## slab model of the monoclinic HfO2 (101) surface (P21/c, free-standing, 8 cation layers), H2O adsorbed on both faces, 3 per 41 Å² on each
one-shot HSE06 on r2SCAN+rVV10 orbitals and geometries results
remark: this method missed its lab check; sensitive to the arrangement of H; the k-mesh can miss a band edge
ionisation potential from the bulk valence band maximum averaged over the two faces: 6.81 eV

## quartz (SiO2) in P3221, Ga-Ga pair (GaSi–GaSi), charge -1, spin 1/2, about C1 symmetry, nucleus: Ga with 4 O at 1.77 to 1.92 Å, part of the defect, 1.92 Å from the atom with the most spin
r2SCAN on HSE06 geometries results
⁶⁹Ga nuclear quadrupole coupling eQV_zz/h: 37.6 MHz
Voronoi spin population of the atom: -0.008 electrons